First-principles data

Within PBEsol, Sc6Zn2CO in Fm-3m (remark: doubtful: the cell and its end members may not have kept one structure) is found to have an excess enthalpy over a mechanical mixture of Pm-3m Sc3ZnO and Pm-3m Sc3ZnC of -32.82 meV/atom.